DFT results

Q: What does DFT-r2SCAN give for La₃Ga (space group #139)?
A: The energy of formation is -0.30 eV per atom.